First-principles data

B-Ta2O5 (space group C2/c), P on O's site, on the 8f site with 2 Ta neighbours at a mean 1.92 Å | r2SCAN meta-GGA | distance from the P atom to its nearest neighbour, O (charge +7) 1.54 Å | displacement of the P atom from the lattice site (charge +7) 1.86 Å | distance from the P atom to its nearest neighbour, O (charge +5) 1.55 Å | displacement of the P atom from the lattice site (charge +5) 1.53 Å | distance from the P atom to its nearest neighbour, O (charge +3) 1.61 Å | displacement of the P atom from the lattice site (charge +3) 1.41 Å
BHOH adsorbed on Mo(111) | r²SCAN+rVV10//rev-vdW-DF2 (remark: the same calculation in rev-vdW-DF2 missed its lab check) | formation energy (against BH3(g), H2O(g) and H2(g)) -3.22 eV
amorphous As2Se3 network, reaction As-As + H2O → As-OH + H-As of one molecule with one As-As bond, at one 2.57 Å bond picked as typical, with the attacked As bonded to 2 Se and 1 As, and the leaving As to 2 Se and 1 As at angles of 96° and 97° to the bond, at the transition state | r²SCAN+rVV10 (remark: a learned potential made the glass; the highest of 2 saddles; a higher saddle may lie on the way) | imaginary wavenumber with the rest of the glass held still 102 cm-1 | distance from the attacked As to the leaving As 2.55 Å | distance from the attacked As to the molecule's O 2.23 Å | distance from the molecule's O to the transferred H 2.67 Å | distance from the leaving As to the transferred H 1.54 Å
O atom loss from gaseous GaO2 to form GaO | CCSD(T)//ωB97X-D3(BJ) (remark: not checked against measurements) | bond dissociation energy at 0 K 3.07 eV
gas-phase dissociative electron attachment e⁻ + GeMe2I2 → GeMe2I + I⁻ | ωB97M-V//ωB97X-D3(BJ) (remark: not checked against measurements) | thermochemical threshold energy at 0 K -0.10 eV
sulfur substituted for nickel at the coincidence-site-lattice (CSL) interface of NiAl(110) and Ru(0001), most stable site, 1 solute atom per 0.93 nm² of interface area, commensurate at 8:15 surface cells, rotation 30°, ε(Ru) = -0.2% and -2.2% | r2SCAN meta-GGA (remark: an idealized interface, with no sites tried inside the Ru) | shortest S-Ni distance from the solute 2.18 Å | shortest S-Ru distance from the solute 2.21 Å | shortest S-Al distance from the solute 2.54 Å | Bader charge of the S solute -1.05 e | Voronoi volume of the S solute 12.8 Å³
N on O's site in amorphous In-Ga-Zn oxide (In:Ga:Zn = 1:3:2), at an O site originally bonded to Ga at 1.84 Å, Ga at 1.85 Å, Zn at 1.99 Å | DD-PBE0 (remark: a learned potential made the glass; not checked against measurements, and a related check on crystals missed; one site in one model) | reaction energy of filling the O vacancy (negative if favourable) (from ½N2, charge 0 when empty and -1 when filled, Fermi level at the conduction band minimum) -0.57 eV | reaction energy of filling the O vacancy (negative if favourable) (from ½N2, charge +2 when empty and -1 when filled, Fermi level at the conduction band minimum) -2.52 eV
non-crystalline InGaZnO4 formed by cooling at 270 kelvin per picosecond, 24 Ga atoms, defect-free, melt-quenched sample 7 | r2SCAN meta-GGA (remark: not checked against measurements; a learned potential made the glass) | standard deviation over atoms of the initial-state Ga 1s shift 0.24 eV | lowest initial-state Ga 1s binding-energy shift (relative to their mean) -0.43 eV | highest initial-state Ga 1s binding-energy shift (relative to their mean) 0.63 eV
[Y(C2H5O7P2)(OH)(H2O)6]⁻ in aqueous solution, dodecahedral, singlet, ligand bound by 1 phosphoryl O, protonated at alcohol O and phosphoryl O; ligand, in any protonation state: 1-hydroxyethane-1,1-diphosphonate | ωB97M-V/SMD//B3LYP-D4 with no outer waters | intrinsic atomic orbital charge on Y 1.37 e | intrinsic atomic orbital charge on the 1-hydroxyethane-1,1-diphosphonate ligand -2.40 e | mean intrinsic atomic orbital charge per water ligand 0.10 e | intrinsic atomic orbital charge on the hydroxide ligand -0.59 e | intrinsic atomic orbital charge on the most positive H 0.427 e
amorphous ternary oxide containing indium and zinc in a mole ratio of 1 to 2, In atom (with a share of the trapped electrons; neighbours O at 2.16, 2.16 and 2.28 Å; nearest metal Zn at 2.73 Å; 3.01 Å from the defect) at interstitial H (charge -1; as a hydroxyl; nearest metals In at 2.6 Å, Zn at 2.7 Å, In at 2.8 Å, Zn at 2.8 Å and Zn at 2.9 Å) | LAK ΔSCF on r²SCAN geometries (remark: not checked against measurements; a learned potential made the glass; metals trap two of the electrons, and in HSE06 such forms are almost never as stable as charge +1; includes a lasting rearrangement of the glass; without the cell's charged background, about 0.2 eV higher per unit of positive charge) | core-level In 3d binding-energy shift (relative to its element's mean in the defect-free film) 0.30 eV
amorphous HfO2, reaction Hf-O + CH3OH → Hf-OCH3 + H-O of one molecule with one Hf-O bond, at one 2.2 Å bond picked as typical, with the attacked Hf bonded to 8 O, and the leaving O to 3 Hf at angles of 103° and 144° to the bond, in the product | r²SCAN+rVV10 (remark: a learned potential made the glass; other bonds change too; the attacked bond doesn't fully break) | Bader charge of the attacked Hf 2.67 e | Bader charge of the leaving O -1.33 e | Bader charge of the molecule's O -1.22 e | Bader charge of the transferred H 0.63 e
the reaction TiCl* → Ti* + Cl* on Al-terminated Al3Ti(110) | r²SCAN+rVV10//rev-vdW-DF2 (remark: this method puts whole depositions too far uphill) | reaction energy (each species adsorbed separately) 1.03 eV